Crystal  Space group  System  Theory  Remark  Result
MoO2(NH2)2⁻(g) → MoO2(NH2)(g) + NH2⁻(g)  -  -  ωB97M-V//ωB97X-D3(BJ)  not checked against measurements  dissociation energy at 0 K 4.23 eV
elemental rhodium (Rh)  Fm-3m  in biaxial tension in (110), equal strains in the plane, free along its normal  DFT-r2SCAN  -  small-strain biaxial modulus 583 GPa
wurtzite Al0.67Sc0.33N with Ga on 8.33% of the cation sites  -  (0001) film at 0% biaxial strain, one quasi-random Al28Sc16Ga4N48 cell  DFT (LDA)  not checked against measurements  longitudinal sound velocity v_33^D 8.27 km s⁻¹
Si4O5N2 on Si(001)  -  added O atom (bonded to 1 H at 0.97 Å and 1 Si at 1.63 Å with an angle of 120°; 0.3 Å into the amorphous Si4O5N2 from the interface) at a Si dangling bond (backed by three Si, a model of the Pb1 centre) with added OH (charge 0; 0.1 Å into the amorphous Si4O5N2 from the interface) in a stack  r2SCAN ΔSCF on HSE06 geometries  atoms' shifts narrowly missed their lab check; one small model of the interface  O 1s chemical shift from the average binding energy in the bulk-like region of the amorphous Si4O5N2 in the absence of the defect -1.35 eV
gas-phase reaction TeBr → Te + Br  -  -  a collision-limit estimate on r2SCAN-D4//PBE0-D3(BJ)  not checked against measurements; spin-orbit coupling is treated only roughly  log10 of an upper bound on the high-pressure rate constant in s⁻¹ at 200 °C -10.7; log10 of an upper bound on the high-pressure rate constant in s⁻¹ at 300 °C -6.3; log10 of an upper bound on the high-pressure rate constant in s⁻¹ at 400 °C -3.2
gaseous ScCl2Br  -  name: bromodichloroscandium  ωB97X-D3(BJ)  -  Sc Hirshfeld charge 0.66 e; Hirshfeld net atomic charge on each chlorine -0.23 e; Br Hirshfeld charge -0.20 e
wolfram (W)  Pm-3n  O_{i} migration, at the highest saddle for diffusion in three dimensions, O next to 5 W  DFT-r2SCAN  -  energy ħω of the lower of the two O modes transverse to the diffusion path (frozen lattice) 74 meV; ħω of O (stiffer of two modes perpendicular to the path, fixed host) 97 meV
Ce-alloyed polar Pca2₁ HfO2 with Ce on 18.8% of cation sites  -  stress-free, one quasi-random Hf26Ce6O64 cell  HSE06 on r2SCAN+rVV10 geometries  not checked against measurements  theoretical energy band gap (counting any defect levels) 3.80 eV
amorphous In-Ga-Zn oxide (In:Ga:Zn = 3:1:1)  -  In atom (bonded to 5 O and 1 H; to 5 O without the defect; 2.00 Å from the defect) at an O vacancy holding one H (charge -1; as H on metal; the missing O was bonded to 2 In and 1 Zn; nearest metals Ga at 1.1 Å, Zn at 1.8 Å, Zn at 2.0 Å, In at 3.3 Å and Zn at 3.4 Å)  LAK on r2SCAN geometries  such values missed their lab check, which had only other elements; a learned potential made the glass; it may ionize in a larger cell; metals trap two of the electrons, and in HSE06 such forms are almost never as stable as charge +1; the sign means little, as η is near 1  ¹¹⁵In quadrupolar coupling constant C_Q -130 MHz
aqueous [PdCl2(OH)(H2O)]⁻  -  square planar, singlet  B3LYP-D4/C-PCM with no outer waters  -  bond distance d(O–H) for the H with the most positive atomic charge 0.973 Å; zero-point vibrational energy (ZPVE) 105.7 kJ mol⁻¹; coordination number of the Pd center 4
an isolated pair of neutral Al and Cd atoms  -  lowest electronic state found, the interaction energy over the bare nuclei's repulsion  scalar-relativistic r2SCAN  not checked against measurements  screening function Φ(R = 0.2 Å) 0.248; screening function Φ(R = 0.25 Å) 0.190; screening function Φ(R = 0.3 Å) 0.151; screening function Φ(R = 0.35 Å) 0.123; screening function Φ(R = 0.4 Å) 0.0998; screening function Φ(R = 0.45 Å) 0.0806
SnO2 (space group P42/mnm) with 3.12% of the Sn atoms replaced by Ta (8.6×10²⁰ cm⁻³)  -  periodic array of neutral dopants, at the undoped r2SCAN lattice, no spin-orbit coupling  DFT-r2SCAN  the same calculation in HSE06 missed its lab check  rigid-band optical mass m*_opt along c of the undoped crystal at matched electron density 0.332 m_0; optical effective mass normal to c of the undoped host at the same electron density in the rigid-band approximation 0.405 m_0